Calculations on Ti(C6H6)2 adsorbed on Si-terminated C54-TiSi2(111) precovered with 5.5 I per nm² (1.82 nm² cell) with rev-vdW-DF2 yield a maximum Ti–C bond distance in the adsorbate of 2.48 Å and a maximum C-C bond length within the adsorbate of 1.43 Å.